Simulation summary

formula & symmetry & system & functional & remark & result \\
\hline
TiSnSe2Te2 & - & two-dimensional crystal & GGA-PBE & doubtful & WF 5.0 eV \\
InGaN2 & R-3m & - & GGA-PBEsol & - & enthalpy of formation 0.1 eV/atom \\